Calculated properties

Formula; Case; Functional; Remark; Result
bare GaN (10-10) substrate; "surface Ga atom (bonded to 3 N, and to Mo of the adsorbate; level with the adsorbate-free surface's top heavy atom) beside intact adsorbed Mo(CO)6, areal coverage of 1.01 per square nanometer"; r²SCAN ΔSCF on r²SCAN+rVV10 geometries; its lab check passed, but had no case like this; "E_B(Ga 2p3/2) − E_B(substrate Ga 2p3/2) 0.97 eV; Ga 2p3/2 CLS in the initial-state approximation, relative to the substrate peak 1.18 eV; screening component of the substrate-referenced gallium 2p3/2 binding-energy shift -0.21 eV"
bare β-Ga2O3 (010) surface; "surface Ga atom (bonded to 3 O, and to S of the adsorbate; level with the adsorbate-free surface's top heavy atom; one of 2 alike) beside reacted H2S (split into SH (on Ga) and H (on O)), areal coverage of 0.73 per square nanometer"; HSE06 ΔSCF on r²SCAN+rVV10 geometries; "its lab check passed, but had no case like this; the surface is metastable, as it has a lower form; other products may be lower"; E_B(Ga 2p3/2) − E_B(substrate Ga 2p3/2) -0.09 eV